1. KPuSn₂Cl₈ [P1̄]: r²SCAN+rVV10 distance to the next valence band of its spin 0.12 eV, distance to the valence top of the other spin 1.08 eV